Computed values

Q: What does r2SCAN+rVV10 give for the reaction C5H14NSi* → CH2* + C4H12NSi* at a full inhibitor layer of (dimethylamino)trimethylsilane (bound by SiMe3(NMe2) → SiC5H14N* + ½ H2; 2.0 per nm²) on bare Mo(110) surface (1.54 nm² cell)?
A: The QTAIM charge of the reacting Mo atom at the transition state is 0.22 e, the QTAIM charge of the reacting Si atom at the transition state is 2.48 e, the QTAIM charge of the reacting C atom at the transition state is -1.08 e and the QTAIM charge of the reacting N atom at the transition state is -1.44 e.

Q: What does r2SCAN+rVV10 give for the reaction MoCl5 → MoCl4* + Cl* at a full inhibitor layer of (3-aminopropyl)triethoxysilane (bound by APTES → SiC7H18NO2* + C2H5O*; 1.3 per nm²), less one molecule per cell, on bare W(110) (1.48 nm² cell)?
A: The QTAIM charge of the reacting Mo atom at the transition state is 1.05 e and the QTAIM charge of the reacting Cl atom at the transition state is -0.63 e.